Formula	Space group	Case	measured	Functional	Remark	Result
tetragonal Rh$_5$Pt$_4$	I4/mmm, tetragonal	+0.75% uniaxial strain along [110]	-	DFT (PBEsol)	-	DOS near E$_F$ (about ±0.2 eV) 1.712 states/eV per atom; strain energy 0.668 meV/atom; axial stress under uniaxial loading (tensile positive) 2.068 GPa
hexagonal LaAgSb	P6$_3$/mmc, hexagonal	on the lattice of LaCuSb	-	r2SCAN meta-GGA	-	DOS near E$_F$ (about ±0.4 eV) 0.164 states/eV per atom
triclinic C$_{10}$H$_{10}$Cl$_2$HgN$_6$O$_2$	P-1, triclinic	at 3 GPa	-	PET-OMAD-S+D3(BJ) (machine-learned potential)	-	lowest zone-centre optic mode frequency (negative when imaginary) 25.35 1/cm
tetragonal NbSn	I4/mmm, tetragonal	-	-	r2SCAN meta-GGA	-	volume per atom 22.6 A^3/atom
monoclinic Au$_2$CdGeS$_3$Se	Cm, monoclinic	-	-	HSE06 hybrid DFT	-	calculated electronic band gap 1.17 eV
LaFe2Pb	P63/mmc	-	-	r2SCAN meta-GGA	doubtful	enthalpy of formation 0.15 eV per atom
LuZr4TiGe4	P4/m	-	-	HISS+SOC	-	volume per atom 19.2 A^3/atom
MgPb3S3Se	R3m	+4.5% biaxial strain in the (0001) plane, other dimensions held	-	r2SCAN meta-GGA	-	onset of the high-absorption region (α ≥ 10/μm) 2.331 eV; R at 589 nm 38.20 %; index of refraction at 589 nm 4.219; extinction coefficient κ (λ = 589 nm) 0.260; index of refraction at 193 nm 1.050; extinction coefficient κ (λ = 193 nm) 1.426
rhombohedral HgZn$_6$Se$_7$	R3m, rhombohedral	-	-	DFT (PBEsol)	-	volume per atom 23.3 A^3/atom
cubic Hf$_3$Pt	Pm-3n, cubic	-	-	SevenNet-l3i5 (machine-learned potential)	without LO-TO splitting	highest phonon wavenumber at q = 0 (without LO–TO splitting) 183 1/cm
hexagonal tungsten trioxide (WO$_3$)	P6$_3$22, hexagonal	-	WO3 (P21/c): smallest direct gap = 3.5 eV (direct optical gap, photoelectrochemical)	r2SCAN50	-	calculated minimum direct band gap 5.457 eV; median optical excitation energy 8.663 eV
tetragonal Nb$_2$Co$_2$GaBi	I-42d, tetragonal	-	-	r2SCAN+rVV10	-	enthalpy of formation -0.19 eV per atom
tetragonal CaCu$_2$GeS$_4$	I-42m, tetragonal	-	-	MACE-MPA-0 (machine-learned potential)	-	volume per atom 20.9 A^3/atom
rhombohedral H$_6$NiO$_3$F$_3$	R3m, rhombohedral	-	-	PET-OMat-S (machine-learned potential)	-	Hill-averaged shear modulus G$_H$ 9.71 GPa; Hill Young's modulus E$_H$ 26.84 GPa; c$_{11}$ 93.24 GPa; c$_{12}$ 52.82 GPa; c$_{13}$ 18.90 GPa; c$_{33}$ 35.36 GPa
monoclinic Ta$_8$Nb$_3$	C2/m, monoclinic	at 4.5 GPa	-	r2SCAN meta-GGA	-	DOS near E$_F$ (about ±0.4 eV) 1.265 states/eV per atom
GaAl3P2Sb2	Cm	-	-	HSE06 hybrid DFT	-	volume per atom 24.6 A^3/atom